Q: What does r2SCAN+rVV10 with HSE06 band edges give for Fm-3m PbSe(111) on P63/mmc Li3P(10-10) (remark: this method missed its lab check)?
A: The conduction band offset Ec(PbSe) − Ec(Li3P) is -0.57 eV.

Task: estimate the r2SCAN+rVV10 with HSE06 band edges result for P-3m1 CaMg2N2(0001) on P-62m CaAgAs(0001) (remark: this method missed its lab check).
Answer: conduction band offset Ec(CaMg2N2) − Ec(CaAgAs) 1.31 eV

Q: What does r2SCAN with spin–orbit coupling give for Fe2MnGa (I4/mmm)?
A: The MCA constant is 0.81 MJ/m³, the magnetic anisotropy ΔE is 0.088 meV per magnetic atom, the μ₀H_K is 1.0 T, the magnetic hardness parameter √(K/(μ₀M_s²)) is 0.50 and the upper limit of the energy product is 806 kJ/m³.

Q: What does HSE06 with spin–orbit coupling give for n-type conduction in Cu2BeSiS4 (I-42m)?
A: The Seebeck coefficient (1e+18 cm⁻³ doping, 300 K) is -539 μV/K, the Seebeck coefficient (1e+19 cm⁻³ doping, 300 K) is -344 μV/K, the Seebeck coefficient (1e+20 cm⁻³ doping, 300 K) is -171 μV/K and the Seebeck coefficient (1e+21 cm⁻³ doping, 300 K) is -81 μV/K.

Task: estimate the r2SCAN meta-GGA result for LiPu2N3 (Immm).
Answer: average QTAIM atomic volume of Li 3.8 Å³, average QTAIM atomic volume of Pu 17.1 Å³ and average QTAIM atomic volume of N 15.7 Å³

Task: estimate the r2SCAN meta-GGA result for Ca10(PO4)6Se (P-3) (at 300 K).
Answer: phonon thermal conductivity in the c direction inside one 100 nm grain 1.6 W/m·K

Task: estimate the r2SCAN meta-GGA result for Mn2AuN (P2_1/m).
Answer: Vzz(Au) 6.78 ×10²¹ V/m², gold electric field gradient (EFG) asymmetry parameter 0.44, Au quadrupolar coupling constant CQ (absolute value) 89.6 MHz and highest zero-field quadrupole resonance frequency of the Au nuclei 46.2 MHz

Q: What does r2SCAN+rVV10 give for K4HgAs2 (R-3m)?
A: The Vzz(Hg) is -70.3 ×10²¹ V/m², the mercury electric field gradient (EFG) asymmetry parameter is 0.00, the Hg quadrupolar coupling constant CQ (absolute value) is 657 MHz and the highest zero-field quadrupole resonance frequency of the Hg nuclei is 329 MHz.